Calculated properties

Crystal & Symmetry & System & Method & Result \\
\hline
trigonal Be₆Al₄Si₈C₁₁N₄ & #156 & temperature: 300 & HSE06 & average isotopically pure lattice thermal conductivity at room temperature (BTE, HSE06) 128.74 W m-1 K-1; fractional four-phonon scattering rate Γ_4/Γ_tot of heat-carrying phonons at room temperature from the HSE06 Boltzmann transport equation (BTE) 2.0 %; phonon mean free path at which the normalized cumulative κ_L reaches 0.5 (BTE with HSE06, T = 300 K) 172.7 nm \\
rhombohedral SnGeO₃ & #148 & temperature: 300 & HSE06+D3 & average isotopically pure lattice thermal conductivity at room temperature (BTE, HSE06) 20.14 W m-1 K-1; fractional four-phonon scattering rate Γ_4/Γ_tot of heat-carrying phonons at room temperature from the HSE06 Boltzmann transport equation (BTE) 3.0 %; phonon mean free path at which the normalized cumulative κ_L reaches 0.5 (BTE with HSE06, T = 300 K) 170.1 nm \\
delafossite CuScO₂ & #166 & temperature: 300 & HSE06 & average isotopically pure lattice thermal conductivity at room temperature (BTE, HSE06) 32.64 W m-1 K-1; fractional four-phonon scattering rate Γ_4/Γ_tot of heat-carrying phonons at room temperature from the HSE06 Boltzmann transport equation (BTE) 11.0 %; phonon mean free path at which the normalized cumulative κ_L reaches 0.5 (BTE with HSE06, T = 300 K) 112.7 nm \\
Cs2TiSnW2O8(AsO4)2 & P1 & temperature: 300 & HSE06 & average isotopically pure lattice thermal conductivity at room temperature (BTE, HSE06) 0.68 W m-1 K-1; fractional four-phonon scattering rate Γ_4/Γ_tot of heat-carrying phonons at room temperature from the HSE06 Boltzmann transport equation (BTE) 33.2 %; phonon mean free path at which the normalized cumulative κ_L reaches 0.5 (BTE with HSE06, T = 300 K) 3.4 nm; BTE-calculated a-axis lattice thermal conductivity κ_L at room temperature at the HSE06 level 0.87 W m-1 K-1; κ_L along c at room temperature (HSE06, phonon BTE) 0.29 W m-1 K-1 \\
monoclinic Cu₂Ta₄O₁₁ & #15 & temperature: 300 & HSE06 & average isotopically pure lattice thermal conductivity at room temperature (BTE, HSE06) 2.57 W m-1 K-1; fractional four-phonon scattering rate Γ_4/Γ_tot of heat-carrying phonons at room temperature from the HSE06 Boltzmann transport equation (BTE) 14.7 %; phonon mean free path at which the normalized cumulative κ_L reaches 0.5 (BTE with HSE06, T = 300 K) 8.1 nm \\
hexagonal BN & #194 & - & HSE06+D3 & average isotopically pure lattice thermal conductivity at room temperature (BTE, HSE06) 256.81 W m-1 K-1; HSE06 isotope effect P = κ_pure/κ_nat − 1 on the lattice thermal conductivity at room temperature 26.9 % \\
orthorhombic ZnGe₈S & #44 & temperature: 300 & HSE06 & average isotopically pure lattice thermal conductivity at room temperature (BTE, HSE06) 18.30 W m-1 K-1; fractional four-phonon scattering rate Γ_4/Γ_tot of heat-carrying phonons at room temperature from the HSE06 Boltzmann transport equation (BTE) 8.5 %; phonon mean free path at which the normalized cumulative κ_L reaches 0.5 (BTE with HSE06, T = 300 K) 193.5 nm; HSE06 isotope effect P = κ_pure/κ_nat − 1 on the lattice thermal conductivity at room temperature 6.3 % \\
hexagonal BaNiO₃ & #185 & temperature: 300 & HSE06 & average isotopically pure lattice thermal conductivity at room temperature (BTE, HSE06) 15.84 W m-1 K-1; fractional four-phonon scattering rate Γ_4/Γ_tot of heat-carrying phonons at room temperature from the HSE06 Boltzmann transport equation (BTE) 8.4 %; phonon mean free path at which the normalized cumulative κ_L reaches 0.5 (BTE with HSE06, T = 300 K) 17.2 nm \\